Computed values

Formula, Symmetry, Method, Root-mean-square displacement of K along one axis at 0 K [Å], Root-mean-square displacement of Mo along one axis at 0 K [Å], Root-mean-square displacement of O along one axis at 0 K [Å]
KMo₅O₁₃, P2₁, r2SCAN+U, 0.067, 0.033, 0.057